surface reaction (CH3)2NNH2* → N(CH3)2* + NH2* on the (0001) facet of Ru precovered with 1.9 1,3-CHD nm⁻², 1.59 nm² cell, chd: 1,3-cyclohexadiene / RPBE//rev-vdW-DF2 (remark: the clean surface's cell may differ in width) / transition-state destabilization relative to the clean surface, both energies referenced to the gas (positive = less stable): 0.65 eV